Simulation summary

trigonal Mg2EuAs2 [P-3m1, No. 164] / DFT (PBEsol) / f → unoccupied band transition energy within Hubbard-I: 1.5 eV
orthorhombic AcEuO3 [Pnma, No. 62] / DFT (PBEsol) / f → unoccupied band transition energy within Hubbard-I: 7.7 eV
orthorhombic CoPuC2 [Amm2, No. 38] / DFT (PBEsol) / f → unoccupied band transition energy within Hubbard-I: 1.2 eV
monoclinic dysprosium oxide / DFT (PBEsol) / f → unoccupied band transition energy within Hubbard-I: 5.3 eV
tetragonal EuSrSe2 [I41/amd, No. 141] / DFT (PBEsol) / f → unoccupied band transition energy within Hubbard-I: 1.9 eV
YbSbO4 [Cmmm] / DFT (PBEsol) / f → unoccupied band transition energy within Hubbard-I: 6.4 eV
orthorhombic YbP2O4Cl [Imma, No. 74] / DFT (PBEsol) / f → unoccupied band transition energy within Hubbard-I: 8.5 eV
Eu(OH)2Br [P21/m] / DFT (PBEsol) / f → unoccupied band transition energy within Hubbard-I: 8.7 eV
rhombohedral GaIr3Gd2 [R-3m, No. 166] / DFT (PBEsol) / f → unoccupied band transition energy within Hubbard-I: 7.3 eV
orthorhombic Al2NiYb [Cmcm, No. 63] / DFT (PBEsol) / f → unoccupied band transition energy within Hubbard-I: 6.1 eV
monoclinic ZnEu2H4Br2 [C2, No. 5] / DFT (PBEsol) / f → unoccupied band transition energy within Hubbard-I: 2.5 eV
cubic Zn2MgSm [Fm-3m, No. 225] / DFT (PBEsol) / f → unoccupied band transition energy within Hubbard-I: 5.3 eV
tetragonal RhSmLi6 [P4mm, No. 99] / DFT (PBEsol) / f → unoccupied band transition energy within Hubbard-I: 5.1 eV
hexagonal gadolinium oxide [P-3m1, No. 164] / DFT (PBEsol) / f → unoccupied band transition energy within Hubbard-I: 9.0 eV
tetragonal LuYbRbF6 [I4mm, No. 107] / DFT (PBEsol) / f → unoccupied band transition energy within Hubbard-I: 2.6 eV
monoclinic GaEuF5 [P21, No. 4] / DFT (PBEsol) / f → unoccupied band transition energy within Hubbard-I: 4.2 eV
tetragonal WTaEuO6 [P4mm, No. 99] / DFT (PBEsol) / f → unoccupied band transition energy within Hubbard-I: 1.6 eV
hexagonal InTm2 [P63/mmc, No. 194] / DFT (PBEsol) / f → unoccupied band transition energy within Hubbard-I: 4.7 eV
tetragonal SmLaSb [P4/nmm, No. 129] / DFT (PBEsol) / f → unoccupied band transition energy within Hubbard-I: 5.0 eV
monoclinic TiEu2O5 [P21/m, No. 11] / DFT (PBEsol) / f → unoccupied band transition energy within Hubbard-I: 8.0 eV
tetragonal Ta3Hf2YbGe3 [I4/mmm, No. 139] / DFT (PBEsol) / f → unoccupied band transition energy within Hubbard-I: 5.4 eV
orthorhombic Yb3O4Br [Cmcm, No. 63] / DFT (PBEsol) / f → unoccupied band transition energy within Hubbard-I: 7.6 eV